At the r²SCAN level, B3PAsSb (Cm) shows a softest optical mode frequency at q = 0 (negative if unstable) of 155.3 cm-1, a lattice thermal conductivity at room temperature, averaged over x, y and z of 152.3 W/(m·K) and a directionally averaged lattice thermal conductivity at room temperature without isotope scattering of 176.0 W/(m·K).
At the PET-OMat-S (machine-learned potential) level, Pb5S2Se2Te (R3m) shows an enthalpy of formation of -0.52 eV atom⁻¹.
At the GGA-PBEsol level, Sn6Si3Ge (R3m) (at 6 GPa) shows a softest optical mode frequency at q = 0 (negative if unstable) of 20.59 cm-1.
At the LDA level, MgPdCuSi (F-43m) shows a softest optical mode frequency at q = 0 (negative if unstable) of 112.5 cm-1.
At the HSE12s level, WTi5 (C2/m) shows a calculated electronic band gap of 0.00 eV.
At the PET-OMAD-S+D3(BJ) (machine-learned potential) level, SnHf2S4Se2 (Cm) shows an enthalpy of formation of -1.18 eV atom⁻¹.
At the GGA-PBEsol level, In2YRbBr6 (R3) shows a Θ_D (elastic) of 81.36 K.
At the N12 level, In2Ag6Ca3Sr (R3m) shows an atomic volume of 23.3 Å³ per atom.